DFT results

α-cristobalite SiO<sub>2</sub>(101) surface with 4.9 single silanol groups per nm², band of the O-H stretch of OH bonded to Si (one mode per cell) at the reacting site after the step O-SiMe3* + SiCl4 → O-SiCl3* + SiMe3Cl (earlier: SiMe3(NMe2) binds at O-H and loses NMe2 as HNMe2), cell covering 1.6 square nanometres by rev-vdW-DF2 (remark: not checked against measurements; the product may have lower forms) → IR band intensity per simulation cell (electric field along the surface normal) 39 km/mol